According to LDA, Hf3ZnCo2Ga3 [#174] has a N(E) within ~0.4 eV of EF of 0.451 states/eV per atom. According to rVV10, a S substitutional on N (site 2 of 2) in δ-MoN [#186] (x_S = 12.5%) has a N(E) within ~0.4 eV of EF of 0.435 states/eV per atom. According to PBE, an Al substitutional on Zn in CuZn [#166] (1 out of 16) has a N(E) within ~0.4 eV of EF of 0.262 states/eV per atom. At the SCAN level, ordered Hf2.5Ti0.5CrN4 [#139] shows a N(E) within ~0.4 eV of EF of 0.459 states/eV per atom, a spin polarization around the Fermi energy of -2.95 % and a largest local magnetic moment (spin contribution) of 1.061 μB. According to PBE+D3(BJ), NbW3S4Se4 [#156] has a N(E) within ~0.4 eV of EF of 0.211 states/eV per atom. According to PBEsol, a Cu substitutional on Fe in FeCoB [#69] (1 out of 12) has a N(E) within ~0.4 eV of EF of 0.867 states/eV per atom, a spin polarization around the Fermi energy of -28.34 %, a total spin magnetic moment of the cell of 30.51 μB and a largest local magnetic moment (spin contribution) of 1.779 μB. According to SCAN, a Bi substitutional on Si in MoSi [#198] (x_Bi = 25%) has a N(E) within ~0.4 eV of EF of 0.544 states/eV per atom. According to r²SCAN, rock-salt CdO has a N(E) within ~0.4 eV of EF of 0.237 states/eV per atom. According to LDA, a P substitutional on Sb (site 2 of 2) in ordered GaAs0.5Sb0.5 [#160] (1 out of 8) has a N(E) within ~0.4 eV of EF of 0.052 states/eV per atom. At the PBE level, a neutral Nb vacancy in NbTi3Si4 [Pmmm] (32-atom cell) shows a N(E) within ~0.4 eV of EF of 0.648 states/eV per atom. According to BLYP, a neutral N interstitial in Ti [Fm-3m] (27-atom cell) has a N(E) within ~0.4 eV of EF of 1.585 states/eV per atom. According to LAK, MgCuPI [#25] (remark: doubtful) has a N(E) within ~0.4 eV of EF of 0.371 states/eV per atom.